[r²SCAN+D3(BJ)] Ti2N2O (space group P-3m1, trigonal): mean atomic volume = 10 A^3/atom
[DFT (r2SCAN)] Mg2SnSe4 (space group I-42m): hole eff. mass (directional harmonic avg.) = 0.610 mₑ, Hill shear modulus = 12.85 GPa, Young's modulus E in the Hill approximation = 33.33 GPa, second-order elastic constant C11 = 37.04 GPa, second-order elastic constant C12 = 17.15 GPa
[TM] AlSbSe (space group P21/m, monoclinic): computed E_gap = 1.3 eV
[DFT (r2SCAN)] AmI3 (space group P63/m, hexagonal): highest spin magnetic moment among all atomic sites = 6.293 μ_B
[r²SCAN+rVV10] ordered SnSe0.5Te0.5 (space group Cm, monoclinic), -0.5% uniaxial strain along [100]: cell parameter a = 11.91 Å, unit cell dimension b = 4.325 Å, unit-cell parameter c = 4.643 Å, volumetric mass density = 6.166 g/cc, nearest-neighbor distance averaged over all atoms = 2.799 Å, shortest bond length from Te to its first coordination sphere = 2.974 Å
[PBEsol+DMFT] CdCu2O3 (space group Cmmm): maximum PM-phase persistent d-shell moment = 0.794 μ_B, largest equal-time local magnetic moment of any d shell = 0.921 μ_B
[DFT-PBEsol] Ca2ZnSi (space group Fm-3m, cubic): DOS within ~0.2 eV of E_F = 0.291 states/eV per atom, average Fermi velocity = 4.349 10⁵ m/s, Hill shear modulus = 33.77 GPa, Young's modulus E in the Hill approximation = 81.14 GPa, second-order elastic constant C11 = 75.89 GPa, second-order elastic constant C12 = 29.99 GPa
[DFT-PBEsol] Ag4PbGeSe2Te4 (space group Cm): enthalpy of formation = -0.1 eV/atom